* a-InGaZnO (In:Ga:Zn = 1:3:6), O atom (neighbours Zn at 1.98 Å (which has 4 O), Zn at 1.99 Å (4 O), Zn at 2.03 Å (5 O), In at 2.08 Å (4 O); 1.53 Å from the defect) at an O vacancy (charge +1; the missing O was bonded to 1 In, 1 Ga and 2 Zn; nearest metals Ga at 1.8 Å, In at 2.0 Å, Zn at 2.1 Å, Zn at 2.1 Å and Zn at 3.5 Å): r²SCAN (remark: a learned potential made the glass; this form is never the stable one in HSE06) s-like net spin within the atom's PAW radius 0.008 electrons, α minus β p-electron population in the atom's PAW sphere 0.052 electrons
* amorphous InGaZnO4 of low density (5.53 g/cm³), In atom (neighbours O at 2.09, 2.17, 2.20 and 2.21 Å; nearest metal Zn at 2.85 Å; 1.83 Å from the defect) with the most spin in its sphere at an O vacancy holding one H (charge 0; as H on metal; the missing O was bonded to 3 In and 1 Zn; nearest metals In at 1.8 Å, Zn at 2.2 Å, In at 2.5 Å, In at 2.7 Å and In at 2.8 Å): LAK on r2SCAN geometries (remark: a learned potential made the glass; it may ionize in a larger cell; this form is never the stable one in HSE06) s-like net spin within the atom's PAW radius 0.085 electrons, α minus β p-electron population in the atom's PAW sphere 0.081 electrons, d-projected spin population within the atomic PAW sphere 0.012 electrons
* a-InGaZnO (In:Ga:Zn = 3:2:1), O atom (neighbours Ga at 1.93 Å (which has 4 O), In at 2.25 Å (6 O), Zn at 2.25 Å (5 O), In at 2.32 Å (5 O), In at 2.55 Å (6 O); 2.96 Å from the defect) at an O vacancy (charge +1; the missing O was bonded to 1 In, 1 Ga and 1 Zn; nearest metals In at 2.2 Å, Ga at 2.5 Å, Zn at 2.6 Å, Zn at 2.7 Å and In at 3.4 Å): LAK on r2SCAN geometries (remark: a learned potential made the glass; it may ionize in a larger cell; this form is never the stable one in HSE06) s-like net spin within the atom's PAW radius 0.012 electrons, α minus β p-electron population in the atom's PAW sphere 0.025 electrons
* a-InGaZnO (In:Ga:Zn = 1:1:2), Ga atom (neighbours O at 1.83, 1.84 and 1.87 Å; nearest metal Zn at 2.95 Å; 1.78 Å from the defect) with the most spin in its sphere at an O vacancy (charge +1; the missing O was bonded to 1 Ga and 2 Zn; nearest metals Ga at 1.8 Å, Zn at 2.0 Å, Zn at 2.4 Å, Zn at 3.5 Å and Zn at 3.7 Å): HSE06 on r2SCAN geometries (remark: a learned potential made the glass; this form is never the stable one in HSE06) s-like net spin within the atom's PAW radius 0.078 electrons, α minus β p-electron population in the atom's PAW sphere 0.091 electrons, d-projected spin population within the atomic PAW sphere 0.013 electrons
* amorphous In-Ga-Zn oxide (In:Ga:Zn = 4:1:1), In atom (neighbours O at 2.10, 2.11, 2.11, 2.20 and 2.35 Å; nearest metal In at 3.08 Å; 2.36 Å from the defect) at an O vacancy (charge +1; the missing O was bonded to 1 In, 1 Ga and 2 Zn; nearest metals Ga at 1.7 Å, Zn at 2.3 Å, In at 2.4 Å, Zn at 2.5 Å and Zn at 3.3 Å): LAK on r2SCAN geometries (remark: a learned potential made the glass; it may ionize in a larger cell; this form is never the stable one in HSE06) s-like net spin within the atom's PAW radius 0.013 electrons, α minus β p-electron population in the atom's PAW sphere 0.018 electrons, d-projected spin population within the atomic PAW sphere 0.008 electrons
* amorphous In-Ga-Zn oxide (In:Ga:Zn = 2:1:3), O atom (neighbours Ga at 1.81 Å (which has 3 O), In at 2.12 Å (6 O), Ga at 2.12 Å (5 O); 5.46 Å from the defect) at an O vacancy holding one H (charge 0; as H on metal; the missing O was bonded to 1 In and 3 Zn; nearest metals Zn at 1.9 Å, Zn at 2.2 Å, In at 2.2 Å, Zn at 2.4 Å and Zn at 3.2 Å): HSE06 on r2SCAN geometries (remark: a learned potential made the glass; it may ionize in a larger cell; this form is never the stable one in HSE06) s-like net spin within the atom's PAW radius 0.005 electrons, α minus β p-electron population in the atom's PAW sphere 0.061 electrons
* a-InGaZnO (In:Ga:Zn = 1:2:1), Zn atom (neighbours O at 1.95, 1.95, 1.96 and 1.97 Å; H at 1.94 Å; nearest metal Ga at 3.07 Å; 1.94 Å from the defect) at interstitial H (charge 0; as H on metal; nearest metals Zn at 1.9 Å, Ga at 2.7 Å, Ga at 3.0 Å, Ga at 3.2 Å and Zn at 3.4 Å): HSE06 on r2SCAN geometries (remark: a learned potential made the glass; the structure isn't a minimum in HSE06; this form is never the stable one in HSE06) s-like net spin within the atom's PAW radius -0.008 electrons, α minus β p-electron population in the atom's PAW sphere -0.002 electrons, d-projected spin population within the atomic PAW sphere 0.036 electrons
* amorphous ternary oxide containing gallium and zinc in a mole ratio of 5 to 1, Ga atom (neighbours O at 1.86, 1.86, 1.88 and 1.89 Å; nearest metal Ga at 3.09 Å; 4.24 Å from the defect) at an O vacancy (charge +1; the missing O was bonded to 2 Ga and 2 Zn; nearest metals Ga at 1.8 Å, Zn at 2.0 Å, Zn at 2.2 Å, Ga at 2.3 Å and Ga at 3.2 Å): r²SCAN (remark: a learned potential made the glass; this form is never the stable one in HSE06) s-like net spin within the atom's PAW radius 0.004 electrons, α minus β p-electron population in the atom's PAW sphere 0.002 electrons, d-projected spin population within the atomic PAW sphere 0.001 electrons
* amorphous ternary oxide containing indium and gallium in a mole ratio of 3 to 1, In atom (neighbours O at 2.10, 2.13, 2.14, 2.27, 2.28 and 2.29 Å; nearest metal In at 3.12 Å; 4.3 Å from the defect) at an O vacancy (charge +1; the missing O was bonded to 1 In and 2 Ga; nearest metals Ga at 1.7 Å, Ga at 2.2 Å, In at 2.2 Å, In at 3.2 Å and Ga at 3.2 Å): LAK on r2SCAN geometries (remark: a learned potential made the glass; this form is never the stable one in HSE06) s-like net spin within the atom's PAW radius 0.003 electrons, α minus β p-electron population in the atom's PAW sphere 0.003 electrons, d-projected spin population within the atomic PAW sphere 0.001 electrons
* amorphous ternary oxide containing gallium and zinc in a mole ratio of 1 to 2, Zn atom (neighbours O at 1.92, 1.95, 2.00 and 2.12 Å; nearest metal Zn at 2.77 Å; 5.04 Å from the defect) at an O vacancy (charge +1; the missing O was bonded to 1 Ga and 3 Zn; nearest metals Ga at 2.0 Å, Zn at 2.1 Å, Zn at 2.3 Å, Zn at 2.4 Å and Zn at 3.5 Å): LAK on r2SCAN geometries (remark: a learned potential made the glass; this form is never the stable one in HSE06) s-like net spin within the atom's PAW radius 0.004 electrons, α minus β p-electron population in the atom's PAW sphere 0.003 electrons, d-projected spin population within the atomic PAW sphere 0.002 electrons
* a-InGaZnO (In:Ga:Zn = 2:1:1), Ga atom (neighbours O at 1.87, 1.89, 1.90 and 1.92 Å; nearest metal In at 3.06 Å; 1.97 Å from the defect) at an O vacancy (charge +1; the missing O was bonded to 1 In, 1 Ga and 1 Zn; nearest metals Zn at 1.7 Å, Ga at 2.0 Å, In at 2.2 Å, Ga at 2.8 Å and Zn at 3.5 Å): LAK on r2SCAN geometries (remark: a learned potential made the glass; it may ionize in a larger cell; this form is never the stable one in HSE06) s-like net spin within the atom's PAW radius 0.003 electrons, α minus β p-electron population in the atom's PAW sphere 0.005 electrons, d-projected spin population within the atomic PAW sphere 0.007 electrons
* amorphous In-Zn oxide (In:Zn = 1:3), H atom (neighbours Zn at 1.72 Å (which has 4 O), Zn at 2.02 Å (4 O), Zn at 2.02 Å (4 O); nearest O at 2.13 and 2.39 Å) with the most spin in its sphere at interstitial H (charge 0; as H on metal; nearest metals Zn at 1.7 Å, Zn at 2.0 Å, Zn at 2.0 Å, Zn at 2.7 Å and Zn at 3.1 Å): r²SCAN (remark: a learned potential made the glass; the structure isn't a minimum in HSE06; this form is never the stable one in HSE06) s-like net spin within the atom's PAW radius 0.182 electrons
* amorphous ternary oxide containing gallium and zinc in a mole ratio of 1 to 5, Zn atom (neighbours O at 1.91, 2.01, 2.03 and 2.06 Å; nearest metal Zn at 2.74 Å; 5.19 Å from the defect) at an O vacancy (charge +1; the missing O was bonded to 4 Zn; nearest metals Zn at 1.6 Å, Zn at 2.1 Å, Zn at 2.7 Å, Zn at 2.7 Å and Ga at 3.2 Å): LAK on r2SCAN geometries (remark: a learned potential made the glass; this form is never the stable one in HSE06) s-like net spin within the atom's PAW radius 0.002 electrons, α minus β p-electron population in the atom's PAW sphere 0.001 electrons, d-projected spin population within the atomic PAW sphere 0.002 electrons
* amorphous In-Ga-Zn oxide (In:Ga:Zn = 2:3:1), In atom (neighbours O at 2.11, 2.12, 2.14, 2.17 and 2.27 Å; nearest metal Ga at 3.04 Å; 2.3 Å from the defect) at an O vacancy (charge +1; the missing O was bonded to 1 In, 2 Ga and 1 Zn; nearest metals Ga at 1.8 Å, Ga at 2.3 Å, In at 2.3 Å, Zn at 2.8 Å and Ga at 3.4 Å): LAK on r2SCAN geometries (remark: a learned potential made the glass; this form is never the stable one in HSE06) s-like net spin within the atom's PAW radius 0.020 electrons, α minus β p-electron population in the atom's PAW sphere 0.027 electrons, d-projected spin population within the atomic PAW sphere 0.011 electrons
* amorphous ternary oxide containing indium and zinc in a mole ratio of 2 to 1, In atom (neighbours O at 2.05, 2.12, 2.15 and 2.35 Å; nearest metal In at 3.25 Å; 1.46 Å from the defect) with the most spin in its sphere at an O vacancy (charge +1; the missing O was bonded to 3 In; nearest metals In at 1.5 Å, In at 1.9 Å, In at 3.4 Å, Zn at 3.5 Å and In at 3.5 Å): LAK on r2SCAN geometries (remark: a learned potential made the glass; it may ionize in a larger cell; this form is never the stable one in HSE06) s-like net spin within the atom's PAW radius 0.080 electrons, α minus β p-electron population in the atom's PAW sphere 0.078 electrons, d-projected spin population within the atomic PAW sphere 0.006 electrons
* amorphous ternary oxide containing indium and zinc in a mole ratio of 1 to 2, In atom (neighbours O at 2.10, 2.17, 2.21, 2.23, 2.28 and 2.31 Å; H at 2.30 Å; nearest metal Zn at 3.03 Å; 2.3 Å from the defect) at interstitial H (charge 0; as H on metal; nearest metals Zn at 1.7 Å, Zn at 1.8 Å, In at 2.3 Å, In at 2.7 Å and Zn at 3.5 Å): r²SCAN (remark: a learned potential made the glass; this form is never the stable one in HSE06) s-like net spin within the atom's PAW radius -0.003 electrons, α minus β p-electron population in the atom's PAW sphere -0.002 electrons, d-projected spin population within the atomic PAW sphere 0.002 electrons
* Ga2O3 in the amorphous phase, Ga atom (neighbours O at 1.83, 1.83, 1.86 and 1.88 Å; nearest metal Ga at 2.87 Å; 3.99 Å from the defect) at interstitial H (charge 0; as a hydroxyl; nearest metals Ga at 2.1 Å, Ga at 2.5 Å, Ga at 2.6 Å, Ga at 3.0 Å and Ga at 3.0 Å): r²SCAN (remark: a learned potential made the glass; it may ionize in a larger cell; this form is never the stable one in HSE06) s-like net spin within the atom's PAW radius 0.005 electrons, α minus β p-electron population in the atom's PAW sphere 0.002 electrons, d-projected spin population within the atomic PAW sphere 0.000 electrons
* amorphous ternary oxide containing indium and zinc in a mole ratio of 1 to 5, Zn atom (neighbours O at 1.95, 1.95, 1.97 and 2.00 Å; nearest metal Zn at 2.77 Å; 2.76 Å from the defect) at interstitial H (charge 0; as H on metal; nearest metals Zn at 1.7 Å, Zn at 1.7 Å, Zn at 2.6 Å, Zn at 2.8 Å and Zn at 2.9 Å): r²SCAN (remark: a learned potential made the glass; this form is never the stable one in HSE06) s-like net spin within the atom's PAW radius -0.001 electrons, α minus β p-electron population in the atom's PAW sphere -0.001 electrons, d-projected spin population within the atomic PAW sphere 0.001 electrons
* amorphous ternary oxide containing indium and gallium in a mole ratio of 1 to 5, O atom (neighbours Ga at 1.82 Å (which has 4 O), Ga at 1.85 Å (4 O), In at 2.10 Å (4 O); 2.69 Å from the defect) at an O vacancy holding one H (charge 0; as H on metal; the missing O was bonded to 1 In and 2 Ga; nearest metals Ga at 1.8 Å, In at 2.1 Å, Ga at 2.7 Å, Ga at 3.5 Å and Ga at 3.6 Å): LAK on r2SCAN geometries (remark: a learned potential made the glass; it may ionize in a larger cell; this form is never the stable one in HSE06) s-like net spin within the atom's PAW radius 0.012 electrons, α minus β p-electron population in the atom's PAW sphere 0.045 electrons
* amorphous In-Zn oxide (In:Zn = 1:1), O atom (neighbours Zn at 1.98 Å (which has 4 O), In at 2.10 Å (6 O), In at 2.13 Å (6 O), In at 2.51 Å (6 O); H at 2.16 Å; 2.16 Å from the defect) at interstitial H (charge 0; as H on metal; nearest metals Zn at 1.7 Å, In at 2.2 Å, Zn at 2.3 Å, In at 2.6 Å and Zn at 2.9 Å): r²SCAN (remark: a learned potential made the glass; the structure isn't a minimum in HSE06; this form is never the stable one in HSE06) s-like net spin within the atom's PAW radius 0.004 electrons, α minus β p-electron population in the atom's PAW sphere 0.125 electrons
* amorphous In-Ga-Zn oxide (In:Ga:Zn = 1:3:2), Zn atom (neighbours O at 1.96, 2.04, 2.13, 2.19 and 2.29 Å; nearest metal Zn at 2.77 Å; 4.29 Å from the defect) at interstitial H (charge 0; as H on metal; nearest metals Zn at 1.7 Å, Ga at 2.8 Å, Ga at 2.8 Å, Zn at 3.0 Å and Zn at 3.1 Å): HSE06 on r2SCAN geometries (remark: a learned potential made the glass; the structure isn't a minimum in HSE06; this form is never the stable one in HSE06) s-like net spin within the atom's PAW radius 0.000 electrons, α minus β p-electron population in the atom's PAW sphere 0.002 electrons, d-projected spin population within the atomic PAW sphere 0.004 electrons
* a-InGaZnO (In:Ga:Zn = 5:1:6), In atom (neighbours O at 2.11, 2.12, 2.14 and 2.19 Å; nearest metal Zn at 3.08 Å; 1.71 Å from the defect) with the most spin in its sphere at an O vacancy (charge +1; the missing O was bonded to 4 In; nearest metals In at 1.7 Å, In at 2.2 Å, In at 2.3 Å, In at 2.4 Å and Zn at 3.7 Å): r²SCAN (remark: a learned potential made the glass; it may ionize in a larger cell; this form is never the stable one in HSE06) s-like net spin within the atom's PAW radius 0.070 electrons, α minus β p-electron population in the atom's PAW sphere 0.040 electrons, d-projected spin population within the atomic PAW sphere 0.004 electrons
* amorphous In-Ga-Zn oxide (In:Ga:Zn = 1:1:4), Zn atom (neighbours O at 1.98, 1.98 and 1.99 Å; nearest metal Ga at 2.90 Å; 1.92 Å from the defect) at an O vacancy holding one H (charge 0; as H on metal; the missing O was bonded to 1 Ga and 2 Zn; nearest metals Ga at 1.8 Å, Zn at 1.9 Å, Zn at 2.1 Å, Zn at 3.2 Å and Zn at 3.2 Å): r²SCAN (remark: a learned potential made the glass; this form is never the stable one in HSE06) s-like net spin within the atom's PAW radius 0.024 electrons, α minus β p-electron population in the atom's PAW sphere 0.028 electrons, d-projected spin population within the atomic PAW sphere 0.013 electrons
* amorphous ternary oxide containing indium and gallium in a mole ratio of 1 to 2, H atom (neighbours Ga at 1.55 Å (which has 3 O); nearest O at 2.81 and 2.82 Å) at an O vacancy holding two H (charge +1; as two H on metals; the missing O was bonded to 1 In and 2 Ga; nearest metals Ga at 1.8 Å, In at 2.4 Å, In at 3.1 Å, Ga at 3.3 Å and Ga at 3.4 Å): r²SCAN (remark: a learned potential made the glass; this form is never the stable one in HSE06) s-like net spin within the atom's PAW radius 0.006 electrons
* In2O3 in the amorphous phase, In atom (neighbours O at 2.12, 2.14, 2.18, 2.21, 2.22 and 2.29 Å; nearest metal In at 3.00 Å; 4.63 Å from the defect) at an O vacancy holding one H (charge 0; as H on metal; the missing O was bonded to 3 In; nearest metals In at 1.6 Å, In at 2.1 Å, In at 2.4 Å, In at 3.1 Å and In at 3.8 Å): HSE06 on r2SCAN geometries (remark: a learned potential made the glass; this form is never the stable one in HSE06) s-like net spin within the atom's PAW radius 0.003 electrons, α minus β p-electron population in the atom's PAW sphere 0.003 electrons, d-projected spin population within the atomic PAW sphere 0.002 electrons
* a-InGaZnO (In:Ga:Zn = 2:2:1), Zn atom (neighbours O at 1.98, 2.00, 2.01 and 2.19 Å; H at 1.66 Å; nearest metal Ga at 3.02 Å; 1.66 Å from the defect) at interstitial H (charge 0; as H on metal; nearest metals Zn at 1.7 Å, Ga at 1.9 Å, In at 2.9 Å, Ga at 3.1 Å and In at 3.1 Å): r²SCAN (remark: a learned potential made the glass; the structure isn't a minimum in HSE06; this form is never the stable one in HSE06) s-like net spin within the atom's PAW radius -0.005 electrons, α minus β p-electron population in the atom's PAW sphere 0.008 electrons, d-projected spin population within the atomic PAW sphere 0.086 electrons
* amorphous ternary oxide containing gallium and zinc in a mole ratio of 1 to 1, Zn atom (neighbours O at 1.88, 1.90, 2.05 and 2.23 Å; nearest metal Zn at 3.01 Å; 3.4 Å from the defect) at an O vacancy holding one H (charge 0; as H on metal; the missing O was bonded to 2 Ga and 1 Zn; nearest metals Zn at 1.8 Å, Ga at 1.9 Å, Zn at 2.5 Å, Ga at 2.8 Å and Ga at 3.3 Å): HSE06 on r2SCAN geometries (remark: a learned potential made the glass; this form is never the stable one in HSE06) s-like net spin within the atom's PAW radius 0.002 electrons, α minus β p-electron population in the atom's PAW sphere 0.001 electrons, d-projected spin population within the atomic PAW sphere 0.001 electrons
* amorphous ternary oxide containing indium and gallium in a mole ratio of 2 to 1, Ga atom (neighbours O at 1.81, 1.86 and 1.87 Å; nearest metal Ga at 3.12 Å; 1.83 Å from the defect) with the most spin in its sphere at an O vacancy (charge +1; the missing O was bonded to 2 In and 1 Ga; nearest metals Ga at 1.8 Å, In at 2.2 Å, In at 2.6 Å, In at 3.2 Å and In at 3.4 Å): HSE06 on r2SCAN geometries (remark: a learned potential made the glass; it may ionize in a larger cell; this form is never the stable one in HSE06) s-like net spin within the atom's PAW radius 0.071 electrons, α minus β p-electron population in the atom's PAW sphere 0.084 electrons, d-projected spin population within the atomic PAW sphere 0.014 electrons
* a-InGaZnO (In:Ga:Zn = 1:4:1), O atom (neighbours Ga at 1.82 Å (which has 3 O), Ga at 1.85 Å (4 O), Zn at 2.10 Å (5 O); 3.15 Å from the defect) at an O vacancy (charge +1; the missing O was bonded to 3 Ga; nearest metals Ga at 1.7 Å, Ga at 1.9 Å, Ga at 2.6 Å, Zn at 3.4 Å and Ga at 3.4 Å): LAK on r2SCAN geometries (remark: a learned potential made the glass; this form is never the stable one in HSE06) s-like net spin within the atom's PAW radius 0.002 electrons, α minus β p-electron population in the atom's PAW sphere 0.070 electrons
* a-InGaZnO (In:Ga:Zn = 4:2:3), In atom (neighbours O at 2.06, 2.06, 2.07 and 2.07 Å; nearest metal Ga at 3.18 Å; 4.78 Å from the defect) at an O vacancy (charge +1; the missing O was bonded to 1 In, 1 Ga and 1 Zn; nearest metals Ga at 1.9 Å, Zn at 2.3 Å, In at 2.6 Å, Zn at 3.0 Å and In at 3.5 Å): LAK on r2SCAN geometries (remark: a learned potential made the glass; it may ionize in a larger cell; this form is never the stable one in HSE06) s-like net spin within the atom's PAW radius 0.004 electrons, α minus β p-electron population in the atom's PAW sphere 0.001 electrons, d-projected spin population within the atomic PAW sphere 0.000 electrons